{"compound": "ordered Ge2.5Si0.5C", "space_group": "R3m", "system": "boron on the silicon site (B_Si), 1 in 4", "method": "GFN1-xTB (tight binding)", "N(E) within ~0.4 eV of E_F [states/eV per atom]": 0.095}
{"compound": "ordered MgGe0.5Si0.5O3", "space_group": "R3", "method": "HSE06@PBE", "calculated maximum gap around the Fermi energy [eV]": 6.206, "calculated energy separation between the highest filled and lowest empty states [eV]": 6.206}
{"compound": "manganese selenide (MnSe)", "space_group": "Fm-3m", "system": "(001) face, 13.1 Å film", "method": "GGA-PBEsol", "remark": "not the ground state", "N(E) within ~0.2 eV of E_F [states/eV per atom]": 0.628, "spin polarisation near the Fermi level [%]": -16.47, "largest local spin magnetic moment μ_spin [μ_B]": 3.979}
{"compound": "AlBAsSb", "space_group": "R3m", "system": "(11-20) surface, 7.8 Å film", "method": "GGA-PBE", "mean NN distance [Å]": 2.278, "slab thickness d between the centres of the outermost atoms [Å]": 7.152, "separation of the closest pair of atoms [Å]": 2.085}